DFT results

compound, symmetry, case, method, remark, result
molybdenum monophosphide (MoP), "P-6m2, no. 187", "freestanding [0001]-oriented nanowire, 0.76 nm in diameter,, modeled as a periodic Mo5P5 cell of 10 atoms", r²SCAN, "magnetic here, unlike the bulk, perhaps spuriously; functionals differ widely on its moments; another spin state competes", maximum magnetic moment per atomic site 0.24 Bohr magnetons; lowest site magnetic moment (largest moment taken as positive) -0.01 Bohr magnetons; sum of local magnetic moments per 10-atom cell 0.41 Bohr magnetons
Rh, Fm-3m, "free-standing 0.44 nm diameter [110] nanowire, 3 atoms per repeat", r²SCAN, "the relaxation wasn't fully converged; magnetic here, unlike the bulk, perhaps spuriously", maximum magnetic moment per atomic site 1.12 Bohr magnetons; lowest site magnetic moment (largest moment taken as positive) 0.78 Bohr magnetons; sum of local magnetic moments per 3-atom cell 2.68 Bohr magnetons
WC, P-6m2, "free-standing 1.21 nm diameter [2-1-10] nanowire, 32 atoms per repeat, as W16C16", r²SCAN, "magnetic here, unlike the bulk, perhaps spuriously; functionals differ widely on its moments; its moments gain little, and may vanish with more k-points", maximum magnetic moment per atomic site 0.28 Bohr magnetons; lowest site magnetic moment (largest moment taken as positive) -0.02 Bohr magnetons; sum of local magnetic moments per 32-atom cell 0.75 Bohr magnetons
Ru, P63/mmc, "free-standing 0.94 nm thick (10-10) film, 8 atomic layers, both faces Ru-terminated and cut 0.78 Å above the next layer", RPBE on rescaled r2SCAN geometries, functionals differ widely on its moments, maximum magnetic moment per atomic site 0.10 Bohr magnetons; lowest site magnetic moment (largest moment taken as positive) -0.01 Bohr magnetons; sum of local magnetic moments per 8-atom cell 0.24 Bohr magnetons